Relaxed structures from a DFT study of W substituting for Al at the coincidence interface of RuAl(110) with O-terminated α-quartz SiO2(0001)

They can include metastable forms and reference structures, such as a clean host or a free molecule. Learned potentials proposed many of the starting structures, and made any amorphous part.

A periodic cell (Al65O72Ru66Si30W), relaxed in r2SCAN with the first 38 atoms held:
234
Lattice="0 8.4365 0 -14.9137 0 0 -0.4803 -0.4658 24.4985" pbc="T T T"
Si -7.204 1.386 21.048
Si -12.244 1.448 21.085
Si -4.684 5.603 21.059
Si -9.737 5.685 21.062
Si -2.287 1.564 21.209
Si -14.626 5.866 21.15
O -5.94 1.934 21.897
O -3.353 5.96 21.913
O -13.342 0.714 22.037
O -10.944 1.733 22.004
O -10.786 4.905 22.041
O -5.75 5.009 22.131
O -13.321 6.007 22.081
O -8.534 6.11 22.073
O -8.107 0.61 22.187
O -1.005 1.626 22.215
O -3.445 1.168 22.319
O -0.766 5.387 22.341
Al -2.356 5.418 23.339
Al -5.171 1.172 23.378
Al -14.395 1.254 23.397
Ru -10.044 3.383 23.498
Ru -6.549 3.363 23.513
Al -11.093 0.989 23.643
Al -8.234 5.227 23.639
Al -11.251 5.661 23.627
Ru -9.485 7.542 23.556
Ru -12.856 7.611 23.581
Ru -3.693 7.573 23.608
Al -8.305 1.555 23.715
Ru -0.801 3.388 23.709
Al -14.129 5.356 23.68
Ru -6.838 7.683 23.672
Al -2.236 1.227 23.808
Ru -3.743 3.349 23.796
Al -5.337 5.646 23.759
Ru -0.823 7.485 23.801
Ru -12.723 3.238 23.884
Ru -6.245 1.718 1.104
Ru -12.246 1.818 1.053
Ru -3.242 5.911 1.109
Ru -9.246 5.96 1.14
Ru -0.345 6.01 1.145
Ru -9.264 1.73 1.183
Ru -0.245 1.705 1.195
Ru -3.339 1.765 1.183
Al -7.768 3.844 1.162
Al -4.849 3.87 1.249
Ru -12.218 5.928 1.178
Ru -6.304 5.968 1.179
Al -10.742 8.051 1.158
Al -4.76 8.057 1.198
Al -1.742 3.822 1.293
Al -13.817 3.898 1.323
Al -10.637 3.878 1.317
Al -13.651 8.063 1.257
Al -7.781 8.069 1.258
Al -1.862 8.108 1.271
Al -13.693 1.733 3.316
Al -10.761 1.746 3.309
Al -7.736 1.718 3.291
Al -4.816 1.747 3.304
Al -1.791 1.732 3.294
Ru -12.232 3.847 3.341
Ru -3.295 3.839 3.312
Ru -6.3 3.859 3.298
Al -10.725 5.942 3.317
Al -4.757 5.949 3.273
Al -13.73 5.959 3.314
Al -7.788 5.974 3.31
Al -1.802 5.958 3.31
Ru -12.209 8.056 3.307
Ru -9.271 8.071 3.308
Ru -6.263 8.056 3.314
Ru -3.302 8.07 3.3
Ru -0.294 8.063 3.298
Ru -9.216 3.83 3.351
Ru -0.305 3.844 3.371
Ru -6.268 1.736 5.432
Ru -3.293 1.746 5.389
Ru -0.289 1.74 5.42
Al -10.768 3.838 5.433
Al -7.723 3.848 5.446
Al -1.823 3.847 5.431
Al -4.798 3.856 5.397
Ru -6.265 5.968 5.408
Ru -3.28 5.963 5.405
Ru -0.313 5.953 5.432
Al -13.756 8.052 5.395
Al -10.715 8.061 5.412
Al -7.791 8.07 5.409
Al -4.754 8.071 5.395
Al -1.781 8.076 5.378
Ru -12.244 1.705 5.455
Ru -9.25 1.75 5.453
Al -13.683 3.848 5.458
Ru -9.251 5.937 5.462
Ru -12.232 5.963 5.459
Al -10.787 1.723 7.508
Al -7.747 1.733 7.52
Al -4.73 1.766 7.525
Al -1.806 1.76 7.459
Ru -0.305 3.848 7.509
Ru -3.34 3.872 7.51
Al -13.761 5.918 7.525
Al -10.753 5.941 7.521
Al -7.741 5.974 7.481
Al -4.753 5.977 7.471
Ru -12.281 8.046 7.546
Ru -6.255 8.095 7.495
Ru -3.222 8.082 7.481
Al -13.73 1.765 7.558
Ru -9.218 3.831 7.621
Ru -6.292 3.846 7.625
Al -1.798 5.971 7.562
Ru -0.273 8.072 7.574
Ru -12.159 3.825 7.703
Ru -9.297 8.073 7.688
Al -4.664 8.2 9.437
Al -1.843 3.969 9.453
Ru -9.34 1.67 9.603
Al -13.927 3.835 9.62
Ru -9.245 6.004 9.581
Ru -6.241 5.994 9.606
Ru -0.386 1.724 9.667
Ru -6.218 1.774 9.716
Ru -7.844 3.897 9.74
Al -4.714 3.854 9.695
Ru -12.299 5.845 9.676
Ru -13.628 8.031 9.682
Ru -11.047 8.05 9.742
Al -1.785 8.018 9.67
W -7.572 8.083 9.7
Ru -12.276 1.78 9.836
Ru -3.14 1.793 9.764
Ru -3.392 6.03 9.766
Ru -0.298 5.963 9.79
Ru -10.417 3.861 9.875
Al -7.832 1.901 11.518
Ru -12.233 3.591 11.484
Ru -9.266 7.909 11.477
Al -10.802 5.916 11.645
Al -4.882 6.715 11.614
Al -4.637 1.574 11.718
Al -1.483 2.584 11.726
Al -1.969 5.663 11.731
Al -14.066 1.102 11.775
Al -7.625 5.979 11.788
Al -13.599 6.268 11.928
Al -10.525 1.826 11.992
O -4.67 -0.035 12.644
O -2.262 3.985 12.656
O -7.648 4.552 12.787
O -14.467 8.018 12.801
O -8.936 2.387 12.906
O -13.543 4.632 12.87
O -11.968 6.64 12.943
O -6.264 6.656 12.914
O -14.93 2.369 12.964
O -10.469 0.395 13.101
O -4.541 2.664 13.077
O -1.8 6.645 13.147
Si -8.414 3.644 13.822
Si -3.468 3.616 13.756
Si -0.813 7.673 13.84
Si -5.715 7.898 13.817
Si -14.077 3.475 13.874
Si -11.261 7.717 13.957
O -6.809 0.542 14.301
O -1.672 0.525 14.35
O -4.173 4.956 14.323
O -9.647 4.41 14.55
O -12.939 2.662 14.725
O -12.377 0.074 14.814
O -14.988 4.304 14.922
O -2.721 2.872 14.98
O -7.437 3.019 14.96
O -10.239 6.948 14.959
O -15.034 6.995 15.136
O -4.956 7.319 15.115
Si -2.109 1.509 15.566
Si -7.081 1.567 15.56
Si -4.472 5.859 15.635
Si -12.355 1.457 15.653
Si -9.677 5.603 15.655
Si -14.659 5.602 15.836
O -10.842 1.752 16.152
O -13.09 5.657 16.211
O -8.175 5.833 16.216
O -5.727 1.683 16.42
O -0.793 1.882 16.409
O -3.095 6.041 16.448
O -8.312 1.034 16.463
O -3.201 0.863 16.569
O -5.626 5.226 16.582
O -10.625 5.16 16.885
O -13.258 1.208 16.963
Si -9.711 1.315 17.241
O -0.601 5.438 17.185
Si -7.062 5.411 17.323
Si -4.561 1.141 17.396
Si -12.106 5.416 17.469
Si -14.731 1.383 17.58
Si -2.137 5.542 17.641
O -10.119 -0.05 18.018
O -4.993 -0.249 18.079
O -7.468 4.041 18.085
O -2.597 4.082 18.125
O -0.371 -0.008 18.183
O -9.562 2.513 18.315
O -12.611 4.115 18.279
O -6.992 6.579 18.44
O -12.1 6.702 18.449
O -4.344 2.221 18.584
O -14.673 2.491 18.751
O -2.191 6.604 18.858
Si -8.568 3.48 19.148
Si -6.027 7.631 19.187
Si -11.098 7.764 19.155
Si -3.542 3.439 19.253
Si -13.643 3.558 19.388
Si -1.229 7.783 19.384
O -6.891 0.395 19.812
O -11.962 0.529 19.79
O -4.531 4.557 19.834
O -9.346 4.718 19.822
O -14.525 4.76 19.999
O -2.177 0.45 20.069
O -7.915 2.658 20.362
O -10.299 7.032 20.35
O -5.215 6.971 20.4
O -2.617 2.959 20.498
O -15.121 7.246 20.508
O -12.826 2.868 20.583

A periodic cell (Al65O72Ru66Si30W), relaxed in r2SCAN with the first 38 atoms held:
234
Lattice="0 8.4365 0 -14.9137 0 0 -0.4803 -0.4658 24.4985" pbc="T T T"
Si -7.204 1.386 21.048
Si -12.244 1.448 21.085
Si -4.684 5.603 21.059
Si -9.737 5.685 21.062
Si -2.287 1.564 21.209
Si -14.626 5.866 21.15
O -5.94 1.934 21.897
O -3.353 5.96 21.913
O -13.342 0.714 22.037
O -10.944 1.733 22.004
O -10.786 4.905 22.041
O -5.75 5.009 22.131
O -13.321 6.007 22.081
O -8.534 6.11 22.073
O -8.107 0.61 22.187
O -1.005 1.626 22.215
O -3.445 1.168 22.319
O -0.766 5.387 22.341
Al -2.356 5.418 23.339
Al -5.171 1.172 23.378
Al -14.395 1.254 23.397
Ru -10.044 3.383 23.498
Ru -6.549 3.363 23.513
Al -11.093 0.989 23.643
Al -8.234 5.227 23.639
Al -11.251 5.661 23.627
Ru -9.485 7.542 23.556
Ru -12.856 7.611 23.581
Ru -3.693 7.573 23.608
Al -8.305 1.555 23.715
Ru -0.801 3.388 23.709
Al -14.129 5.356 23.68
Ru -6.838 7.683 23.672
Al -2.236 1.227 23.808
Ru -3.743 3.349 23.796
Al -5.337 5.646 23.759
Ru -0.823 7.485 23.801
Ru -12.723 3.238 23.884
Ru -6.242 1.718 1.102
Ru -12.247 1.817 1.054
Ru -3.24 5.913 1.111
Ru -9.245 5.959 1.139
Ru -0.342 6.011 1.145
Ru -9.263 1.729 1.181
Ru -0.243 1.704 1.196
Ru -3.337 1.763 1.184
Al -7.767 3.844 1.161
Al -4.845 3.87 1.243
Ru -12.218 5.93 1.181
Ru -6.302 5.968 1.179
Al -10.741 8.051 1.16
Al -4.756 8.056 1.199
Al -1.74 3.821 1.292
Al -13.815 3.897 1.323
Al -10.638 3.877 1.313
Al -13.65 8.063 1.261
Al -7.781 8.069 1.257
Al -1.861 8.108 1.279
Al -13.694 1.731 3.323
Al -10.756 1.741 3.306
Al -7.731 1.719 3.285
Al -4.813 1.743 3.304
Al -1.786 1.729 3.3
Ru -12.228 3.845 3.341
Ru -9.216 3.827 3.34
Ru -3.294 3.836 3.304
Ru -6.292 3.858 3.289
Al -10.72 5.943 3.317
Al -4.751 5.948 3.269
Al -13.727 5.957 3.322
Al -7.788 5.968 3.307
Al -1.798 5.958 3.313
Ru -12.208 8.055 3.316
Ru -9.265 8.068 3.309
Ru -6.258 8.053 3.316
Ru -3.303 8.069 3.313
Ru -0.289 8.061 3.309
Ru -0.302 3.842 3.369
Ru -9.239 1.746 5.442
Ru -6.265 1.738 5.425
Ru -3.293 1.736 5.394
Ru -0.284 1.741 5.437
Al -10.755 3.834 5.418
Al -7.716 3.844 5.427
Al -1.83 3.842 5.413
Al -4.786 3.851 5.383
Ru -0.31 5.943 5.442
Ru -6.258 5.959 5.396
Ru -3.279 5.963 5.404
Al -13.749 8.047 5.411
Al -10.706 8.056 5.421
Al -7.78 8.063 5.412
Al -4.767 8.069 5.425
Al -1.771 8.071 5.396
Ru -12.233 1.707 5.459
Al -13.68 3.845 5.455
Ru -9.246 5.929 5.458
Ru -12.221 5.957 5.47
Al -10.761 1.72 7.5
Al -7.737 1.708 7.528
Al -4.741 1.748 7.534
Al -1.816 1.745 7.458
Ru -0.298 3.84 7.533
Ru -3.334 3.864 7.502
Al -13.755 5.932 7.514
Al -10.732 5.932 7.539
Al -7.725 5.985 7.484
Al -4.757 5.98 7.468
Ru -6.273 8.085 7.506
Ru -3.216 8.074 7.499
Al -13.707 1.731 7.552
Ru -9.205 3.827 7.583
Ru -6.285 3.836 7.581
Al -1.805 5.971 7.558
Ru -12.266 8.04 7.578
Ru -9.316 8.059 7.643
Ru -0.262 8.064 7.623
Ru -12.175 3.82 7.727
Al -4.709 8.196 9.431
Al -1.895 3.961 9.469
Ru -9.31 1.655 9.596
Ru -9.172 6.015 9.61
Ru -6.217 5.957 9.596
Ru -0.378 1.735 9.669
Ru -6.217 1.787 9.718
W -13.9 3.797 9.705
Al -4.751 3.837 9.683
Ru -7.817 3.885 9.687
Ru -12.296 5.852 9.656
Ru -13.597 8.037 9.729
Al -1.817 8.01 9.687
Al -7.565 8.094 9.663
Ru -12.187 1.738 9.76
Ru -3.134 1.786 9.771
Ru -10.395 3.863 9.846
Ru -0.29 5.917 9.798
Ru -3.389 6.023 9.773
Ru -10.979 8.015 9.76
Al -7.831 1.893 11.512
Ru -12.282 3.665 11.505
Ru -9.27 7.879 11.481
Al -4.886 6.73 11.611
Al -4.662 1.575 11.716
Al -1.483 2.587 11.736
Al -1.975 5.669 11.743
Al -10.812 5.926 11.652
Al -13.985 1.182 11.782
Al -7.595 5.929 11.752
Al -10.54 1.813 11.916
Al -13.603 6.35 11.96
O -4.665 -0.029 12.658
O -2.265 3.998 12.657
O -7.612 4.553 12.815
O -14.449 8.056 12.801
O -8.972 2.426 12.866
O -13.559 4.708 12.913
O -11.973 6.679 12.941
O -6.3 6.698 12.88
O -14.935 2.4 12.973
O -10.451 0.406 13.065
O -4.545 2.672 13.071
O -1.78 6.673 13.137
Si -3.478 3.626 13.751
Si -8.434 3.652 13.81
Si -0.801 7.706 13.834
Si -5.735 7.911 13.811
Si -14.085 3.514 13.88
Si -11.25 7.751 13.944
O -6.827 0.555 14.297
O -1.669 0.553 14.342
O -4.183 4.971 14.31
O -9.665 4.441 14.522
O -12.941 2.705 14.732
O -12.363 0.12 14.79
O -15.01 4.318 14.938
O -2.736 2.889 14.983
O -7.491 3.012 14.968
O -10.237 6.978 14.952
O -15.034 7.02 15.134
O -4.994 7.315 15.111
Si -12.359 1.489 15.649
Si -2.122 1.524 15.563
Si -7.105 1.568 15.564
Si -9.687 5.622 15.641
Si -4.492 5.862 15.629
Si -14.673 5.625 15.838
O -10.849 1.775 16.164
O -13.105 5.676 16.215
O -8.187 5.837 16.212
O -5.749 1.692 16.421
O -0.816 1.894 16.423
O -3.118 6.049 16.447
O -3.223 0.866 16.548
O -8.326 1.021 16.472
O -5.642 5.217 16.574
O -13.274 1.216 16.947
O -10.639 5.173 16.867
Si -9.722 1.316 17.247
O -0.618 5.467 17.185
Si -7.074 5.411 17.318
Si -4.576 1.146 17.388
Si -12.116 5.42 17.465
Si -14.741 1.387 17.579
Si -2.155 5.554 17.638
O -10.137 -0.053 18.014
O -5.004 -0.245 18.071
O -7.48 4.04 18.079
O -2.604 4.09 18.122
O -0.376 -0.007 18.18
O -9.567 2.506 18.328
O -12.616 4.111 18.268
O -6.996 6.576 18.436
O -12.108 6.694 18.46
O -4.346 2.222 18.576
O -14.674 2.488 18.755
O -2.208 6.613 18.858
Si -3.543 3.439 19.249
Si -8.571 3.478 19.151
Si -6.031 7.629 19.184
Si -11.106 7.759 19.158
Si -13.642 3.557 19.386
Si -1.234 7.783 19.382
O -6.894 0.393 19.813
O -11.968 0.526 19.791
O -4.534 4.553 19.837
O -9.348 4.717 19.822
O -14.521 4.76 20
O -2.178 0.45 20.07
O -7.91 2.661 20.363
O -10.299 7.032 20.351
O -5.216 6.969 20.394
O -2.618 2.957 20.493
O -15.125 7.243 20.503
O -12.82 2.869 20.579

A periodic cell (Al65O72Ru66Si30W), relaxed in r2SCAN with the first 38 atoms held:
234
Lattice="0 8.4365 0 -14.9137 0 0 -0.4803 -0.4658 24.4985" pbc="T T T"
Si -7.204 1.386 21.048
Si -12.244 1.448 21.085
Si -4.684 5.603 21.059
Si -9.737 5.685 21.062
Si -2.287 1.564 21.209
Si -14.626 5.866 21.15
O -5.94 1.934 21.897
O -3.353 5.96 21.913
O -13.342 0.714 22.037
O -10.944 1.733 22.004
O -10.786 4.905 22.041
O -5.75 5.009 22.131
O -13.321 6.007 22.081
O -8.534 6.11 22.073
O -8.107 0.61 22.187
O -1.005 1.626 22.215
O -3.445 1.168 22.319
O -0.766 5.387 22.341
Al -2.356 5.418 23.339
Al -5.171 1.172 23.378
Al -14.395 1.254 23.397
Ru -10.044 3.383 23.498
Ru -6.549 3.363 23.513
Al -11.093 0.989 23.643
Al -8.234 5.227 23.639
Al -11.251 5.661 23.627
Ru -9.485 7.542 23.556
Ru -12.856 7.611 23.581
Ru -3.693 7.573 23.608
Al -8.305 1.555 23.715
Ru -0.801 3.388 23.709
Al -14.129 5.356 23.68
Ru -6.838 7.683 23.672
Al -2.236 1.227 23.808
Ru -3.743 3.349 23.796
Al -5.337 5.646 23.759
Ru -0.823 7.485 23.801
Ru -12.723 3.238 23.884
Ru -6.241 1.721 1.103
Ru -12.247 1.82 1.052
Ru -3.242 5.914 1.11
Ru -9.244 5.96 1.14
Ru -0.343 6.015 1.145
Ru -9.264 1.733 1.181
Ru -0.245 1.705 1.197
Ru -3.338 1.766 1.184
Al -7.766 3.845 1.162
Al -4.843 3.872 1.249
Ru -12.217 5.931 1.178
Ru -6.303 5.969 1.179
Al -10.737 8.053 1.153
Al -4.758 8.058 1.199
Al -1.742 3.824 1.292
Al -13.818 3.9 1.324
Al -10.637 3.88 1.313
Al -13.65 8.066 1.257
Al -7.783 8.072 1.252
Al -1.865 8.11 1.275
Al -13.695 1.739 3.323
Al -10.754 1.75 3.307
Al -7.737 1.727 3.286
Al -4.809 1.75 3.311
Al -1.793 1.736 3.306
Ru -9.218 3.834 3.342
Ru -3.29 3.844 3.314
Ru -12.229 3.85 3.339
Ru -6.294 3.862 3.291
Al -10.722 5.948 3.317
Al -13.724 5.964 3.315
Al -7.786 5.973 3.31
Al -4.756 5.954 3.271
Al -1.802 5.966 3.312
Ru -12.198 8.063 3.299
Ru -9.265 8.073 3.309
Ru -6.269 8.062 3.309
Ru -3.305 8.074 3.307
Ru -0.293 8.069 3.296
Ru -0.307 3.849 3.374
Ru -6.273 1.749 5.423
Ru -3.29 1.739 5.417
Ru -0.29 1.735 5.441
Ru -9.245 1.758 5.45
Al -10.765 3.845 5.423
Al -7.72 3.855 5.43
Al -4.787 3.857 5.39
Al -1.821 3.853 5.433
Ru -6.261 5.964 5.4
Ru -3.283 5.982 5.412
Ru -0.309 5.973 5.431
Al -13.724 8.059 5.367
Al -10.707 8.067 5.418
Al -7.783 8.073 5.418
Al -4.79 8.078 5.39
Al -1.782 8.081 5.381
Ru -12.234 1.713 5.452
Al -13.682 3.855 5.455
Ru -9.248 5.938 5.459
Ru -12.221 5.97 5.462
Al -10.777 1.726 7.521
Al -7.738 1.715 7.533
Al -13.711 1.78 7.543
Al -4.76 1.769 7.529
Al -1.8 1.795 7.5
Ru -3.348 3.875 7.525
Ru -0.3 3.864 7.517
Al -13.751 5.924 7.511
Al -10.737 5.95 7.546
Al -1.799 5.946 7.539
Al -7.729 6.003 7.483
Al -4.766 5.98 7.477
Ru -6.252 8.095 7.504
Ru -3.209 8.087 7.524
Ru -9.209 3.838 7.591
Ru -6.296 3.849 7.588
Ru -12.286 8.052 7.561
Ru -9.326 8.076 7.645
Ru -0.275 8.075 7.593
Ru -12.137 3.835 7.692
Al -1.844 3.933 9.461
Al -4.734 8.183 9.457
Ru -9.299 1.666 9.608
Al -13.883 3.868 9.599
Ru -9.172 6.032 9.607
Ru -6.226 5.975 9.602
W -1.775 8.09 9.615
Ru -6.212 1.791 9.725
Ru -0.317 1.762 9.678
Ru -7.83 3.895 9.696
Al -4.792 3.869 9.695
Ru -12.322 5.862 9.666
Ru -13.604 8.038 9.718
Al -7.57 8.105 9.655
Ru -12.278 1.787 9.826
Ru -3.186 1.78 9.777
Ru -10.392 3.875 9.847
Ru -3.348 6.037 9.777
Ru -0.334 5.975 9.809
Ru -11.014 8.065 9.751
Al -7.808 1.879 11.522
Ru -12.221 3.579 11.464
Ru -9.293 7.884 11.465
Al -10.822 5.915 11.63
Al -4.892 6.696 11.615
Al -4.66 1.555 11.742
Al -1.528 2.524 11.716
Al -14.087 1.081 11.805
Al -1.965 5.631 11.766
Al -7.6 5.939 11.756
Al -13.619 6.268 11.933
Al -10.5 1.82 11.981
O -4.668 -0.058 12.659
O -2.271 3.954 12.66
O -7.643 4.545 12.795
O -13.559 4.609 12.844
O -14.488 7.992 12.825
O -8.924 2.378 12.906
O -11.983 6.626 12.942
O -6.3 6.67 12.901
O -14.948 2.342 12.981
O -10.462 0.371 13.073
O -4.555 2.641 13.107
O -1.818 6.618 13.181
Si -8.41 3.635 13.824
Si -3.477 3.597 13.768
Si -5.728 7.888 13.821
Si -14.089 3.462 13.865
Si -11.26 7.706 13.942
Si -0.832 7.655 13.865
O -6.814 0.539 14.309
O -4.18 4.946 14.322
O -1.695 0.512 14.358
O -9.647 4.399 14.551
O -12.941 2.661 14.717
O -12.366 0.077 14.798
O -14.988 4.305 14.915
O -10.236 6.938 14.943
O -2.726 2.869 14.998
O -7.438 3.016 14.968
O -4.977 7.299 15.118
O -15.05 6.993 15.166
Si -12.351 1.456 15.643
Si -2.114 1.502 15.575
Si -7.08 1.565 15.567
Si -9.675 5.598 15.65
Si -4.478 5.846 15.637
Si -14.662 5.592 15.844
O -10.839 1.752 16.146
O -13.093 5.652 16.214
O -8.174 5.829 16.212
O -5.725 1.68 16.424
O -0.789 1.873 16.406
O -3.097 6.032 16.445
O -8.31 1.033 16.472
O -3.2 0.858 16.585
O -5.626 5.211 16.59
O -10.624 5.164 16.882
O -13.254 1.202 16.954
Si -9.714 1.314 17.241
O -0.603 5.414 17.191
Si -7.065 5.405 17.324
Si -4.564 1.136 17.405
Si -12.105 5.415 17.47
Si -14.724 1.378 17.577
Si -2.14 5.535 17.64
O -10.125 -0.052 18.015
O -4.998 -0.255 18.08
O -7.475 4.035 18.084
O -2.606 4.078 18.126
O -0.364 -0.01 18.184
O -9.57 2.51 18.318
O -12.605 4.113 18.282
O -6.996 6.572 18.441
O -12.103 6.7 18.451
O -4.352 2.215 18.595
O -14.667 2.489 18.745
O -2.19 6.604 18.852
Si -8.573 3.477 19.149
Si -6.033 7.626 19.189
Si -11.101 7.762 19.155
Si -3.547 3.435 19.256
Si -13.641 3.557 19.387
Si -1.229 7.782 19.382
O -6.894 0.393 19.813
O -11.964 0.529 19.79
O -4.535 4.556 19.836
O -9.348 4.717 19.822
O -14.523 4.759 19.999
O -2.176 0.45 20.067
O -10.299 7.032 20.35
O -7.917 2.656 20.362
O -5.218 6.97 20.401
O -2.618 2.959 20.5
O -15.124 7.245 20.508
O -12.827 2.868 20.584

A periodic cell (Al65O72Ru66Si30W), relaxed in r2SCAN with the first 38 atoms held:
234
Lattice="0 8.4365 0 -14.9137 0 0 -0.4803 -0.4658 24.4985" pbc="T T T"
Si -7.204 1.386 21.048
Si -12.244 1.448 21.085
Si -4.684 5.603 21.059
Si -9.737 5.685 21.062
Si -2.287 1.564 21.209
Si -14.626 5.866 21.15
O -5.94 1.934 21.897
O -3.353 5.96 21.913
O -13.342 0.714 22.037
O -10.944 1.733 22.004
O -10.786 4.905 22.041
O -5.75 5.009 22.131
O -13.321 6.007 22.081
O -8.534 6.11 22.073
O -8.107 0.61 22.187
O -1.005 1.626 22.215
O -3.445 1.168 22.319
O -0.766 5.387 22.341
Al -2.356 5.418 23.339
Al -5.171 1.172 23.378
Al -14.395 1.254 23.397
Ru -10.044 3.383 23.498
Ru -6.549 3.363 23.513
Al -11.093 0.989 23.643
Al -8.234 5.227 23.639
Al -11.251 5.661 23.627
Ru -9.485 7.542 23.556
Ru -12.856 7.611 23.581
Ru -3.693 7.573 23.608
Al -8.305 1.555 23.715
Ru -0.801 3.388 23.709
Al -14.129 5.356 23.68
Ru -6.838 7.683 23.672
Al -2.236 1.227 23.808
Ru -3.743 3.349 23.796
Al -5.337 5.646 23.759
Ru -0.823 7.485 23.801
Ru -12.723 3.238 23.884
Ru -6.242 1.721 1.101
Ru -12.249 1.82 1.052
Ru -3.241 5.913 1.11
Ru -9.246 5.963 1.139
Ru -0.344 6.013 1.144
Ru -9.265 1.73 1.18
Ru -0.245 1.706 1.196
Ru -3.338 1.766 1.184
Al -7.774 3.845 1.155
Al -4.844 3.873 1.244
Ru -12.218 5.931 1.178
Ru -6.304 5.97 1.177
Al -10.744 8.053 1.158
Al -4.757 8.058 1.202
Al -1.742 3.823 1.292
Al -13.817 3.9 1.32
Al -10.635 3.88 1.31
Al -13.652 8.065 1.262
Al -7.78 8.072 1.256
Al -1.864 8.11 1.279
Al -13.695 1.735 3.325
Al -10.758 1.746 3.307
Al -7.739 1.722 3.283
Al -4.81 1.749 3.309
Al -1.791 1.735 3.307
Ru -12.225 3.848 3.333
Ru -9.219 3.833 3.342
Ru -3.293 3.842 3.303
Ru -6.306 3.861 3.278
Al -10.726 5.947 3.317
Al -13.724 5.963 3.317
Al -7.791 5.976 3.307
Al -4.755 5.954 3.269
Al -1.803 5.963 3.313
Ru -12.208 8.061 3.312
Ru -9.269 8.073 3.304
Ru -6.263 8.06 3.316
Ru -3.304 8.074 3.316
Ru -0.295 8.065 3.309
Ru -0.301 3.847 3.365
Al -4.819 3.858 5.347
Ru -6.277 1.744 5.418
Ru -9.248 1.761 5.448
Ru -3.292 1.762 5.418
Ru -0.289 1.754 5.444
Al -10.772 3.842 5.425
Al -1.818 3.849 5.409
Al -13.661 3.851 5.432
Al -7.716 3.856 5.431
Ru -0.31 5.943 5.437
Ru -6.264 5.974 5.392
Ru -3.285 5.96 5.413
Al -13.757 8.056 5.403
Al -10.7 8.065 5.413
Al -7.794 8.073 5.406
Al -4.766 8.081 5.426
Al -1.783 8.08 5.398
Ru -12.234 1.706 5.46
Ru -9.252 5.933 5.457
Ru -12.221 5.972 5.468
Al -10.777 1.735 7.528
Al -7.741 1.732 7.53
Al -4.767 1.744 7.524
Al -1.795 1.719 7.489
Ru -3.353 3.887 7.511
Ru -0.309 3.859 7.53
Al -13.75 5.937 7.515
Al -7.73 5.989 7.476
Al -4.78 6.019 7.472
Al -1.799 6.03 7.526
Ru -12.262 8.047 7.55
Ru -6.296 8.099 7.497
Ru -3.234 8.094 7.521
Al -13.712 1.758 7.555
Ru -9.212 3.838 7.581
Ru -6.261 3.853 7.585
Al -10.738 5.936 7.554
Ru -9.326 8.074 7.641
Ru -0.256 8.072 7.601
Ru -12.173 3.83 7.698
W -1.88 3.926 9.445
Al -4.77 8.188 9.426
Ru -9.297 1.664 9.61
Ru -9.164 6.032 9.604
Ru -6.24 5.969 9.601
Ru -0.33 1.718 9.671
Ru -6.22 1.805 9.722
Al -13.913 3.836 9.662
Ru -7.841 3.895 9.688
Al -4.787 3.875 9.74
Ru -12.331 5.844 9.682
Ru -13.575 8.034 9.697
Ru -11.003 8.052 9.736
Al -7.574 8.108 9.662
Al -1.785 8.063 9.689
Ru -3.191 1.798 9.771
Ru -10.399 3.878 9.838
Ru -3.37 6.038 9.761
Ru -0.327 5.961 9.776
Ru -12.276 1.778 9.857
Al -7.807 1.879 11.523
Ru -12.202 3.588 11.487
Ru -9.283 7.886 11.474
Al -10.809 5.924 11.628
Al -4.909 6.724 11.602
Al -4.691 1.563 11.735
Al -1.484 2.53 11.738
Al -14.065 1.08 11.792
Al -1.981 5.634 11.751
Al -7.606 5.94 11.761
Al -13.599 6.272 11.934
Al -10.49 1.811 11.977
O -4.671 -0.045 12.66
O -2.258 3.954 12.674
O -13.557 4.615 12.845
O -7.635 4.552 12.811
O -14.471 7.984 12.806
O -8.921 2.384 12.906
O -11.974 6.628 12.947
O -6.3 6.679 12.9
O -14.922 2.337 12.985
O -10.452 0.371 13.079
O -4.558 2.658 13.088
O -1.802 6.62 13.159
Si -8.409 3.638 13.829
Si -3.476 3.597 13.766
Si -0.819 7.654 13.848
Si -5.727 7.892 13.823
Si -14.073 3.465 13.87
Si -11.253 7.708 13.947
O -6.814 0.541 14.312
O -1.681 0.509 14.346
O -4.174 4.945 14.326
O -9.649 4.4 14.554
O -12.922 2.669 14.72
O -12.363 0.081 14.797
O -14.979 4.3 14.918
O -2.734 2.853 14.993
O -7.442 3.015 14.976
O -10.234 6.941 14.952
O -15.039 6.989 15.149
O -4.973 7.3 15.117
Si -12.341 1.459 15.645
Si -2.109 1.492 15.569
Si -7.076 1.565 15.572
Si -4.475 5.847 15.638
Si -9.673 5.597 15.653
Si -14.656 5.593 15.84
O -10.827 1.747 16.148
O -13.087 5.654 16.213
O -8.171 5.827 16.213
O -5.714 1.68 16.419
O -0.784 1.866 16.397
O -3.094 6.035 16.445
O -8.299 1.029 16.484
O -3.192 0.845 16.581
O -5.623 5.212 16.591
O -10.621 5.163 16.887
O -13.248 1.207 16.954
Si -9.706 1.312 17.246
O -0.6 5.423 17.186
Si -7.061 5.405 17.325
Si -4.555 1.134 17.401
Si -12.102 5.416 17.472
Si -14.72 1.38 17.573
Si -2.136 5.539 17.64
O -10.119 -0.052 18.02
O -4.995 -0.254 18.08
O -7.471 4.036 18.087
O -2.598 4.082 18.127
O -0.358 -0.007 18.185
O -9.568 2.512 18.319
O -12.603 4.115 18.284
O -6.994 6.575 18.44
O -12.102 6.703 18.449
O -4.34 2.216 18.587
O -14.668 2.496 18.737
O -2.186 6.608 18.85
Si -8.571 3.478 19.151
Si -6.031 7.628 19.188
Si -11.099 7.763 19.157
Si -3.542 3.438 19.255
Si -13.642 3.559 19.386
Si -1.224 7.786 19.382
O -6.893 0.395 19.812
O -11.963 0.53 19.789
O -4.533 4.556 19.835
O -9.347 4.718 19.821
O -14.524 4.76 19.998
O -2.173 0.453 20.065
O -7.917 2.657 20.364
O -10.301 7.032 20.352
O -5.217 6.97 20.401
O -2.617 2.96 20.5
O -15.122 7.246 20.509
O -12.83 2.866 20.583
